Calculated properties

Nb₅Ge₃B (112̄2) surface (space group P6₃/mcm) by DFT (r2SCAN) → work function 4.26 eV
intermetallic V₂Mn₃Al (101̄1) surface (space group P3̄m1) by DFT (r2SCAN) → work function 3.84 eV